First-principles data

Within rev-vdW-DF2, Pb2SbTaO6 (Pmm2, orthorhombic) (remark: doubtful) is found to have a hole eff. mass (directional harmonic avg.) of 1.281 m_e. Within PBE+D3(BJ), TeSe11 (C2) (+2.4% biaxial strain in the (001) plane, other dimensions held) is found to have a theoretical energy gap of 0.45 eV. Within BLYP, NiAs-type CrTe (P63/mmc) is found to have a theoretical energy gap of 0.00 eV. Experimentally, it has a band gap of 0 eV (B8_1 (NiAs type), metallic, no gap). Within GFN1-xTB (tight binding), Nb2S3Se (P3m1) (remark: doubtful: it relaxed to a cell whose proportions differ from the given one's by over 8%) is found to have a volume of 16.5 Å³ per atom.